DFT results

Q: What does r2SCAN+rVV10 give for orthorhombic tin niobium oxide (SnNb2O5) (Pmmm, #47)?
A: The E_f is -2.27 eV per atom.

Q: What does r2SCAN+rVV10 give for triclinic MgSi2Se5 (P-1, #2)?
A: The E_f is -0.70 eV per atom.

Task: estimate the r2SCAN result for trigonal magnesium beryllium arsenide (MgBe2As2) (P-3m1, #164).
Answer: E_f -0.44 eV per atom

Task: estimate the r2SCAN result for Sr4SiSe2 (C2/m) (no spin).
Answer: E_f -1.45 eV per atom

Task: estimate the r2SCAN+rVV10 result for tetragonal Ti2AsF (P4/mmm, #123).
Answer: E_f -1.56 eV per atom

Task: estimate the r2SCAN+U result for monoclinic LiFe(SO4)F (P21/c, #14).
Answer: E_f -1.98 eV per atom

Task: estimate the r2SCAN+U result for rhombohedral potassium copper nickel fluoride (K2Cu3Ni2F15) (R-3m, #166).
Answer: E_f -2.12 eV per atom

Task: estimate the r2SCAN+rVV10 result for orthorhombic AgRuO(PO4) (Pnna, #52).
Answer: E_f -1.52 eV per atom

Task: estimate the r2SCAN result for Cu3Zn2O5 (P2).
Answer: E_f -1.08 eV per atom

Q: What does r2SCAN+rVV10 give for monoclinic bismuth indium selenide (BiIn2Se5) (C2/m, #12) (spin polarisation off)?
A: The E_f is -0.55 eV per atom.

Q: What does HSE06 give for monoclinic silver tungsten oxide (Ag26W7O34) (C2, #5)?
A: The E_f is -0.92 eV per atom.

Q: What does r2SCAN+rVV10 give for orthorhombic Be2CON2 (Pmn21, #31)?
A: The E_f is -1.42 eV per atom.

Task: estimate the r2SCAN+rVV10 result for monoclinic titanium tin oxide (Ti2SnO6) (P21/c, #14).
Answer: E_f -2.89 eV per atom

Task: estimate the r2SCAN result for HfSi3 (Pmma).
Answer: E_f -0.28 eV per atom

Q: What does r2SCAN give for tetragonal Lu2Ta3ReRu9Sn5 (I-4m2, #119)?
A: The E_f is -0.46 eV per atom.

Task: estimate the r2SCAN+rVV10 result for hexagonal niobium manganese phosphide (Nb3MnP4) (P63/mmc, #194).
Answer: E_f -0.85 eV per atom

Q: What does r2SCAN give for trigonal tantalum manganese cobalt silicide (Ta6MnCo9Si2) (P-3m1, #164)?
A: The E_f is -0.30 eV per atom.

Q: What does r2SCAN+U give for MnTiO4 (I41md)?
A: The E_f is -2.55 eV per atom.

Q: What does r2SCAN+U+rVV10 give for orthorhombic PtTiSF6 (Pmmn, #59)?
A: The E_f is -2.25 eV per atom.

Q: What does r2SCANh give for orthorhombic SrCaGe2O6 (Pmn21, #31)?
A: The E_f is -2.45 eV per atom.

Task: estimate the r2SCAN result for Ta19Ir18Cu3 (P4/mmm).
Answer: E_f -0.57 eV per atom

Task: estimate the r2SCAN result for rhombohedral Co-Sn compound Co4Sn (R-3m, #166).
Answer: E_f 0.15 eV per atom

Q: What does r2SCAN+rVV10 give for CsAgMoS4 (P2)?
A: The E_f is -0.71 eV per atom.

Q: What does r2SCAN+rVV10 give for monoclinic mercury beryllium selenide (HgBe4Se5) (P21, #4)?
A: The E_f is -0.77 eV per atom.